HSE06 on r2SCAN geometries run on a-InGaZnO (In:Ga:Zn = 2:1:3), Zn atom (bonded to 5 O; 3.08 Å from the defect) at an O vacancy (charge +2; the missing O was bonded to 1 In and 2 Zn; nearest metals Zn at 2.2 Å, Zn at 2.3 Å, In at 2.4 Å, Zn at 3.1 Å and In at 3.1 Å) (remark: such values missed their lab check; a learned potential made the glass; the sign means little, as η is near 1) finished: quadrupole coupling C_Q of ⁶⁷Zn = -20.7 MHz